DFT results

Au at a Σ = 13 (510)[001] symmetric tilt GB in body-centred cubic Mo, one solute atom per 0.76 nm²
functional: PBEsol
remark: the same calculation in r2SCAN missed its lab check
minimum segregation energy over all sites, relative to a substitutional site in bulk Mo (negative if bound): -1.27 eV